[r2SCAN] InScLa2O6 in P4/mmm, No. 123: conduction-band effective mass = 0.79 m_e
[PBE+D3(BJ)] CdMgTe2 in P3m1, +1.6% biaxial strain in the (0001) plane, other dimensions held: conduction-band effective mass = 0.12 m_e
[PBEsol] Al4P2AsSb in Pmm2, at 3 GPa: conduction-band effective mass = 0.26 m_e
[PBEsol] MgTiO3 in I4/mcm (remark: doubtful): conduction-band effective mass = 0.76 m_e
[PBE+D3] CaO: conduction-band effective mass = 0.56 m_e; vs observed: CaO (phase not stated): electron mass 0.5 m_e (700 K, Hall mobility)
[PBE] Al2ScYN4 in Pmm2, No. 25: conduction-band effective mass = 0.36 m_e
[RPBE] Al2PAs in P3m1, No. 156, ε_[0001] = +3%, uniaxial: conduction-band effective mass = 0.35 m_e
[AM05] TaScO4 in P2_1/c, No. 14, lattice fixed to that of YTaO4: conduction-band effective mass = 0.68 m_e
[PBE] Ti2ZrHfO8 in C222, No. 21, biaxially strained by +4.5% in the (001) plane (remark: doubtful): conduction-band effective mass = 0.95 m_e
[PBEsol] SnSi3O8 in R3m, No. 160: conduction-band effective mass = 0.77 m_e
[rev-vdW-DF2] SnGe7Se8 in Cm, No. 8: conduction-band effective mass = 0.23 m_e
[PBE] Pb2ZrTiO6 in Pmm2 (remark: doubtful): conduction-band effective mass = 1.18 m_e